Computed values

At the r2SCAN level, an extra Sr atom in PSG with P:Si = 1:8 (charge state q = +2, arithmetic mean over cells) (remark: the glass is a bond-switching model) shows a Sr Bader charge, initial configuration of migration of 1.73 e, a net spin moment at the start of migration of 0.0 μ_B, a Sr nearest-neighbor distance before migration of 2.38 Å and a deformation energy of the glass, initial site of the hop of 1.20 eV.
According to r2SCAN+rVV10, one strontium atom on an unsupported, defect-free monolayer of 1T-HfS2 (as adsorbed) has a net Bader charge of Sr of 1.57 e and a distance of closest approach between Sr and S atoms of 2.75 Å.